Computed values

amorphous SiO2 with one OH group to six Si (modelled as Si36O75H6), reaction Si-OH + HF → Si-F + H2O of one molecule with one Si-OH bond, at one 1.6 Å bond picked for a low product, with the attacked Si bonded to 4 O, and the leaving O to 1 H and 1 Si at an angle of 118° to the bond | transition-state theory on r2SCAN+rVV10 (remark: not checked against measurements; the glass is a bond-switching model; may be several orders of magnitude too high; the highest of 2 saddles; no tunnelling or back reaction) | log10 of the reaction rate constant k in s⁻¹ at 25 °C, starting from the molecular precursor state beside the bond: -5.2 | common logarithm of the rate per bond in s⁻¹ at sorption equilibrium with 1 bar of gas at 25 °C: -7.0
dissociation of adsorbed SiBr₂(CH₃)₂ into adsorbed SiBr(CH₃)₂ and Br on Mo(110) | RPBE//rev-vdW-DF2 (remark: the barrier may be too low, as DFT didn't follow the whole path) | transition-state energy referenced to the vapour-phase reactant: 0.45 eV
thermal ALD Ir on Ir(111) (pulse sequence Ir(EtCp)(CO)2 → O₃ → H₂), doses: 10 Pa for 2 s then 100 Pa for 10 s then 100 Pa for 10 s, with 5 s purges | a mean-field microkinetic model on r2SCAN+rVV10//rev-vdW-DF2 (worse than guessing on published processes) (remark: this model missed its lab check; the precursor already loosens a ligand as it lands; the model has no sink for the precursor's carbon, so any that stays limits growth; no growth of Ir, with solid C favoured; that may be false, as this functional puts deposition too far uphill) | net GPC (Ir, 100 °C): 0.00 atoms/nm²
monoclinic zirconium oxide (No. 14), averaged over directions | r2SCAN + Boltzmann transport (3- and 4-phonon and isotope scattering) (remark: not checked against measurements; the host's anharmonic force constants fit less well than usual) | κ_L (300 K, boundary MFP 20 nm): 5.22 W/(m·K) | κ_L (300 K, boundary MFP 100 nm): 7.69 W/(m·K) | κ_L (300 K, boundary MFP 1000 nm): 10.0 W/(m·K)
hydroxylated α-Al₂O₃(0001) with 15.3 bridging OH/nm², reaction O-H* + O-AlEt2* → (O)2AlEt* + C2H6 (later ligand exchange; following O-H* + AlEt3 → O-AlEt2* + C2H6; the grafted Al is bonded to one O and one OH of the surface), 1.37 nm² cell | r2SCAN+rVV10 (remark: not checked against measurements) | reaction energy to the separated products: -1.01 eV | reaction energy with products still adsorbed: -1.29 eV | ΔE_des of the gaseous product: 0.28 eV
a-InZnO (In:Zn = 5:1), O atom (neighbours In at 2.07 Å (which has 3 O), In at 2.16 Å (6 O), In at 2.28 Å (6 O), In at 2.36 Å (6 O); 3.08 Å from the defect) at an O vacancy (charge +1; the missing O was bonded to 3 In; nearest metals In at 1.8 Å, In at 2.0 Å, In at 2.2 Å, In at 3.6 Å and In at 3.6 Å) | HSE06 on r2SCAN geometries (remark: not checked against measurements; a learned potential made the glass; this form is never the stable one in HSE06) | ¹⁷O isotropic hfcc: -26.6 MHz | ¹⁷O HFC tensor principal value of least magnitude: -14.4 MHz | principal ¹⁷O HFCC (middle in magnitude): -14.6 MHz | ¹⁷O hyperfine coupling A_zz (largest-magnitude principal value): -50.9 MHz
CH3CH(CH3)CH3 adsorbed on Mo/N-terminated β-Mo2N(001) | detailed balance with unit sticking on rev-vdW-DF2 (remark: this method missed its lab check on binding energies) | lg(k_des/s⁻¹) at T = 200 °C: 10.1 | lg(k_des/s⁻¹) at T = 300 °C: 11.0 | lg(k_des/s⁻¹) at T = 400 °C: 11.6
c-silicon, (Fᵢ + Fᵢ) complex, charge 0, C2h symmetry, local vibrational mode: the highest of 2 found about its light atoms | PBEsol at r2SCAN's lattice (remark: further local modes may be missing) | vibrational wavenumber in the harmonic approximation using a cell with 64 sites and a single k point: 541 1/cm
gaseous HfCl3(NEt2), name: trichloro(diethylamido)hafnium | r2SCAN-D4//ωB97X-D3(BJ) (remark: not checked against measurements) | IP_vert: 8.64 eV | adiabatic IP: 8.12 eV | adiabatic electron affinity: 0.64 eV | vertical detachment energy (VDE) of the anion: 1.61 eV
1H-MoS₂ monolayer, free-standing, with two side-by-side S vacancies in the upper S plane and one Ag atom | r2SCAN+rVV10 (remark: not checked against measurements) | permeation barrier through the sheet from the upper side, relative to the adsorption site where the atom lands: 5.29 eV | bottom-to-top penetration barrier (E_b) from the as-landed adsorbed state: 3.97 eV
bixbyite indium sesquioxide (No. 206), Al_In center, on the In site with 6 O neighbours at a mean 2.19 Å, net spin 1 μB at charge +1 and 0 μB at charge 0, in a metastable form at charge 0 | HSE06 (remark: such barriers missed their lab check, and real ones can be far lower) | classical electron trapping barrier from configuration-coordinate potential energy curves, defect charge +1 before capture: 0.03 eV
InGaZnO₄ (amorphous, quench rate = 270 K/ps), O atom (bonded to 2 In and 1 Ga; 3.50 Å from the defect) at interstitial H (charge -1; as a hydroxyl; nearest metals Zn at 2.5 Å, In at 2.7 Å, Ga at 2.9 Å, In at 3.0 Å and In at 3.0 Å) | r²SCAN (remark: not checked against measurements; a learned potential made the glass; it may ionize in a larger cell; metals trap two of the electrons, and in HSE06 such forms are almost never as stable as charge +1; without the cell's charged background, about 0.2 eV higher per unit of positive charge; with the core hole its sign may differ) | initial-state O 1s core-level shift (CLS) from the mean O binding energy in the defect-free film: -0.17 eV | initial-state ΔBE(O 1s) vs. the same atom without the defect: -0.16 eV
MoS₂ (2H polytype, P63/mmc) containing 3.7×10²⁰ As atoms per cm³ on 1% of its S lattice sites, bulk layered crystal, periodic array of neutral dopants, at the undoped r2SCAN+rVV10 lattice, no spin-orbit coupling | TASK on r2SCAN+rVV10 geometries (remark: not checked against measurements) | folding-corrected band slope dE/dk at the Fermi surface relative to the undoped band's: 0.97 | Fermi-surface spectral weight of the unfolded band: 91 % | fraction of the band's weight on arsenic at the Fermi surface: 2.0 % | projected weight of the undoped band on the atom to be replaced, at the Fermi surface: 0.3 %
O-vacancy defect in an a-Ga-Zn-O film composition of Ga:Zn = 5:1 (atomic), 174-atom sample no. 8 | HSE06 + transition-state theory with r2SCAN prefactors (remark: a learned potential made the glass; not checked against measurements) | activation energy for defect diffusion (charge +2, 100–400 °C): 1.87 eV | log10 of the frequency factor D_0 for diffusion in cm²/s, charge +2, 100–400 °C: -1.3
rutile stannic oxide, V_Sn center, charge -1, spin 1/2, about C1 symmetry, nucleus: Sn with 6 O at 1.95 to 2.10 Å, 4.43 Å from the atom with the most spin | PBEsol on HSE06 geometries (remark: the state is in doubt; the isotropic part lacks core polarization) | a_iso(¹¹⁹Sn): 23.1 MHz | ¹¹⁹Sn dipolar hyperfine coupling T (A∥ = a_iso + 2T): -0.32 MHz
lone Mo adatom on the Ru(0001)-(1×1)-H surface with H at the fcc sites | rev-vdW-DF2 (remark: the same calculation in r2SCAN+rVV10 missed its lab check on barriers; the adatom is metastable, as it's lower once it enters or rearranges the surface; it may sink or react before it hops) | activation energy for adatom hopping along the easiest direction: 0.640 eV
nickel monosilicide (No. 62), Fe_Ni center | PBEsol + defect scattering theory (remark: not checked against measurements) | orientationally averaged specific residual resistivity (dilute limit): 8.31 μΩ cm per at.%
intermediate in the aqueous cleavage of the Si-Si bond of Si(OH)2F-SiH3 (a cluster model of silicon) by HF, 3 further explicit waters, etchant at 1 mol/L, associative path; at this point: adduct | B3LYP-D4/C-PCM | d(Si–Si) for the bond to the leaving group: 2.348 Å
quartz (silicon dioxide) (No. 154), Te_O center, net spin 2 μB at charge +2 and 1 μB at charge +1, in a metastable form at charge +1 | DD-r2SCAN (remark: such barriers missed their lab check, and real ones can be far lower) | nonradiative hole capture barrier in the Marcus approximation, charge state +1 before capture: 2.10 eV
the aqueous conversion of [TiF(OH)(H2O)4]²⁺ (octahedral, singlet) to [TiF(OH)(H2O)5]²⁺ (pentagonal bipyramidal, singlet), balanced by liquid water | LC-ωPBE-D3(BJ)/SMD//B3LYP-D4 with no outer waters (remark: not checked against measurements) | standard Gibbs free energy change at 25 °C: 39.7 kJ/mol
a-TiO₂, one Ne atom, at one cell's bottleneck, in a ring of 5 Ti and 5 O atoms, centred 1.34 Å from the nearest atom of the undisturbed glass, closest contact Ne to O 2.27 Å | PBE0-D3(BJ) on r2SCAN+rVV10 geometries (remark: not checked against measurements; a learned potential made the glass; bonds of the glass change; the top is approximate, as no saddle converged) | permeation energy barrier ΔE_perm (top of the easiest pathway through the glass, with the free gas as zero): 2.11 eV | energy barrier for diffusion along the easiest path through the glass (highest point minus lowest-energy site): 1.81 eV
gas-phase ion-pair formation e⁻ + TiCl4(NMe3) → TiCl3(NMe3)⁺ + Cl⁻ + e⁻ | PBE0-D3(BJ)//ωB97X-D3(BJ) (remark: not checked against measurements) | 0 K thermochemical limit for the reaction: 6.45 eV
monoclinic hafnium dioxide (No. 14), (F_O + V_O) complex, charge -2, spin 1/2, on the O site with 4 Hf at a mean 2.20 Å and the O site with 3 Hf at a mean 2.08 Å, about C1 symmetry, nucleus: O with 4 Hf at 2.10 to 2.26 Å, 2.2 Å from the atom with the most spin | PBEsol on HSE06 geometries | isotropic hyperfine parameter a for ¹⁷O: -0.92 MHz | ¹⁷O dipolar hyperfine coupling T (A∥ = a_iso + 2T): -2.47 MHz | ¹⁷O quadrupole coupling constant: -0.93 MHz | site spin magnetisation (Voronoi-cell integration): 0.041 electrons
the gas-phase dissociative ionization e⁻ + CF2=CFCH=CH2 → CF2CFCHCH + H⁺ + 2 e⁻, parent molecule: 1,1,2-trifluoro-1,3-butadiene | ωB97M-V//ωB97X-D3(BJ) | 0 K thermochemical limit for the reaction: 18.28 eV
gaseous SbO(OH)2, name: dihydroxooxoantimony | binary-encounter-Bethe (BEB) theory on Hartree-Fock orbitals with an ωB97M-V threshold (remark: not checked against measurements) | 12 eV total electron ionisation (EI) cross-section: 0.172 Å² | 15 eV total electron ionisation (EI) cross-section: 0.664 Å² | 20 eV total electron ionisation (EI) cross-section: 2.20 Å² | 30 eV total electron ionisation (EI) cross-section: 4.81 Å² | 50 eV total electron ionisation (EI) cross-section: 7.23 Å² | 70 eV total electron ionisation (EI) cross-section: 8.01 Å²
isolated system of one neutral antimony atom and one neutral cesium atom, lowest electronic state found, relative to the separate atoms | scalar-relativistic MP2 (remark: not checked against measurements) | pair interaction energy at an interatomic distance of 2.8 Å: 0.008 eV | pair interaction energy at an interatomic distance of 3 Å: -0.482 eV
Hf in place of Nb at the 180° domain wall on (11-20) in R3c LiNbO3, the Y wall, charge -1, defect at (0, 0, 0) of the non-polar parent's rhombohedral cell, one defect per 82 Å² of wall | HSE06 on r2SCAN+rVV10 geometries (remark: not checked against measurements) | domain-wall propagation barrier in the absence of the defect, at equal wall area: 0.219 eV
CuAl2 (I4/mcm), randomly placed Al vacancies, 11.9 per 100 lattice sites, or 18% of the Al sites, atoms at rest, averaged over directions | PBEsol + Kubo-Greenwood (remark: not checked against measurements; the lattice partly rebuilt itself on relaxing; a cell changed shape, which a film might not allow) | ρ_0: 38.6 μΩ·cm | specific residual resistivity of the defects ρ_0/c: 3.2 μΩ cm per % of sites
Sc3MgRu2 (P4/mmm) | r²SCAN (remark: not checked against measurements) | contribution of open sheets to the total Fermi surface area: 88 % | S_h,closed/S_FS (area ratio, closed hole pockets to total Fermi surface): 12 %
bare W(110) surface, reaction Hf(OtBu)4 → C16H35HfO4* + H* (by C-H scission; Hf(OtBu)4 = tetrakis(tert-butoxo)hafnium) at a full inhibitor layer of ethanol (bound by EtOH → C2H5O* + ½ H2; 6.7 per nm²), 1.48 nm² cell, gas at 10 Pa | transition-state theory on optB88-vdW//r2SCAN+rVV10 (remark: not checked against measurements; a product has no bond to the surface, and might desorb; an unconfirmed saddle; with estimated vibrations) | lg(k_rev/s⁻¹), T = 250 °C: 6.2
sinoite (disilicon dinitride oxide), (P_Si + Hᵢ) complex, charge 0, C1 symmetry, local vibrational mode: the 3rd highest of 4, a bend or wag of H across its bond to P | HSE06 at r2SCAN's lattice (remark: may lie within the host's longitudinal optical band) | harmonic vibrational frequency: 1287 1/cm
Al(N(CH₃)₂)F* → Al(N(CH₃)₂)* + F* on Al-terminated Al₃Ta(110) | optB88-vdW//rev-vdW-DF2 (remark: this method puts whole depositions too far uphill) | reaction energy relative to isolated adsorbed species, without coadsorbate interactions: 0.80 eV